DFT results

| compound | space group | functional | result |
|---|---|---|---|
| Rb<sub>2</sub>Li<sub>3</sub>F<sub>5</sub> | Ibam | DFT-r2SCAN | nearest neighbours (Li–F) 1.84 Å; nearest neighbours (Rb–F) 2.64 Å |
| Y<sub>3</sub>ScMg<sub>2</sub> | P4/mmm | DFT-r2SCAN | nearest neighbours (Y–Mg) 3.31 Å; nearest neighbours (Y–Sc) 3.37 Å |
| HfSnSb | P4/nmm | DFT-r2SCAN | nearest neighbours (Sn–Sn) 2.84 Å; nearest neighbours (Hf–Sb) 3.02 Å |
| NaCrPuO<sub>6</sub> | C2/c | r²SCAN+U | nearest neighbours (Cr–O) 1.63 Å; nearest neighbours (Pu–O) 1.79 Å; nearest neighbours (Na–O) 2.33 Å |
| CaRh<sub>6</sub>Ge<sub>3</sub>Si | P-6m2 | DFT-r2SCAN | nearest neighbours (Rh–Si) 2.44 Å; nearest neighbours (Rh–Ge) 2.47 Å; nearest neighbours (Ca–Ge) 3.08 Å |
| Li<sub>3</sub>Ce<sub>3</sub>NpS<sub>8</sub> | R-3m | DFT-r2SCAN | nearest neighbours (Np–S) 2.70 Å; nearest neighbours (Li–S) 2.79 Å; nearest neighbours (Ce–S) 2.84 Å |
| Y<sub>3</sub>Co<sub>2</sub>Si<sub>4</sub> | C2/m | DFT-r2SCAN | nearest neighbours (Co–Si) 2.26 Å; nearest neighbours (Y–Co) 2.90 Å; nearest neighbours (Y–Si) 2.91 Å |
| Li<sub>2</sub>SrP<sub>2</sub>O<sub>7</sub> | R32 | DFT-r2SCAN | nearest neighbours (P–O) 1.52 Å; nearest neighbours (Li–O) 1.86 Å; nearest neighbours (Sr–O) 2.54 Å |